Computed values

PbCdSe2 (space group P63mc) (-4.5% uniaxial strain along [11-20]) was studied in GLLB-SC, where its m_e* equals 0.30 mₑ. Within SCAN, Mn4GaC2As (space group P-6m2) (at 1.5 GPa) is found to have a density of states within about 0.2 eV of the Fermi energy of 0.419 states/eV per atom, a spin polarization near the Fermi level of -29.91 % and a maximum local spin moment of 2.412 μB. Co4Pt3Mn2 (space group C2/m) was studied in GGA-PBEsol, where its net magnetization equals 1.48 μB/atom. Within GGA-PBEsol, BaLa5S8 (space group I-4) is found to have an atomic volume of 23.6 Å³/atom. Within GGA-PBEsol, Ag5Pt4Ni (space group Pmmm) (on the lattice of Co5Pt4Ni) is found to have a density of states within about 0.2 eV of the Fermi energy of 0.762 states/eV per atom. Cu2MnI4 (space group Fmm2) was studied in PBEsol+DMFT, where its maximum PM-phase persistent d-shell moment equals 4.872 μB and its largest unscreened (instantaneous) d-shell local moment equals 4.885 μB. CrGaB2O6 (space group R-3) (spins parallel) was studied in DSH, where its net magnetization equals 0.30 μB/atom. Ta4Nb7 (space group P-1) was studied in r²SCAN, where its density of states within about 0.4 eV of the Fermi energy equals 1.358 states/eV per atom.